PbCs₂Ge [I4₁cd, no. 110] was studied in r2SCAN, where its ΔE_f equals -0.32 eV per atom.